Calculated properties

(001)-oriented orthorhombic Cr₆Rh₅Pt surface [No. 71], film thickness 5.6 Å
functional: v2-sregTM
remark: doubtful: the cells may be in different spin or electronic states, so their differences needn't come from the stated change
largest local magnetic moment (spin contribution): 2.910 Bohr magnetons

cubic CoNiCuSi [No. 216]
functional: EV93
remark: doubtful
largest local magnetic moment (spin contribution): 0.329 Bohr magnetons

monoclinic V₂Ti₂O₇ [No. 12]
functional: HSE06
largest local magnetic moment (spin contribution): 1.651 Bohr magnetons

Na2UI6 [R-3]
functional: LDA+U
remark: doubtful: the run may have ended in a false, metastable or unconverged electronic or spin state
largest local magnetic moment (spin contribution): 2.311 Bohr magnetons